DFT results

When In substituting for Hf in HfSnPt2Se8 (P2/m) (1 in 4) is calculated with PBEsol, the calculated gap between filled and empty levels is 0.000 eV.

We ran BEEF-vdW on a neutral Au vacancy (5-fold site) in La2IrAu3Ga4 (P-4m2) (30-atom cell) and found that its density of states within about 0.4 eV of the Fermi level is 0.636 states/eV per atom.

When P on the O site in tetragonal rutile SnO₂ (with 12.5% phosphorus) is calculated with TASK, the net spin moment of the cell is 1 μB and the largest spin moment on one atom is 0.390 μB.

We ran r2SCAN on a neutral Co monovacancy in Ga₅CoEr (P4/mmm) (28-atom host supercell) and found that its spin polarisation near the Fermi level is -52.89 %, its net spin moment of the cell is 11.5 μB and its largest spin moment on one atom is 2.835 μB.

We ran r2SCAN on AgSnGe2Te4 (P2/m) and found that its density of states within about 0.4 eV of the Fermi level is 0.375 states/eV per atom.

When ZnHgCd₃S₅ (R3m) is calculated with PBEsol, the bulk modulus is 63 GPa.

We ran r2SCAN on P substituting for Se in Sn4SeTe3 (Cmmm) (1 in 4) and found that its calculated gap between filled and empty levels is 0.000 eV.

We ran Stillinger-Weber (force field) on Cd2ZnSeTe2 (I-4m2) and found that its elastic constant C44 is 25.21 GPa, its Poisson's ratio (Hill average) is 0.299, its longitudinal speed of sound in a polycrystal is 3.695 km/s, its transverse speed of sound in a polycrystal is 1.977 km/s and its elastic Debye temperature is 211.8 K.

We ran PBEsol on FeY₈Sb₃Te₄ (R3̄m) and found that its calculated band gap is 0.00 eV.

When a (112̄0) slab of Au₂Ca₂AsSb (P3m1) (d_slab = 6.8 Å) is calculated with HSE06, the calculated smallest direct gap is 1.846 eV.

We ran MEAM (force field) on Co₅Ti (Cmmm) (remark: doubtful: it relaxed to a cell whose proportions differ from the given one's by over 8%) and found that its volume is 11.5 Å³/atom.

We ran r2SCAN on neutral Ga on the Ti site in Ga₅Ti₂ (P4/mbm) (42-atom host supercell) and found that its mean outward shift of the defect site's first shell of neighbours is 0.028 Å and its largest shift of a host atom is 0.128 Å.